First-principles data

| Formula | System | Theory | Remark | ¹⁷⁷Hf isotropic hyperfine parameter a_iso [MHz] | Axial part (A∥ − A_iso)/2 of the ¹⁷⁷Hf hyperfine tensor [MHz] |
|---|---|---|---|---|---|
| baddeleyite-type hafnium oxide | W–Zr complex (W_Hf–Zr_Hf), charge 0, spin 1, about C1 symmetry, nucleus: Hf with 7 O at 2.04 to 2.24 Å, 3.4 Å from the atom with the most spin | DD-PBE0 on HSE06 geometries | hardly checked against measurements for such a metal; the isotropic part lacks core polarization | 6.19 | 0.23 |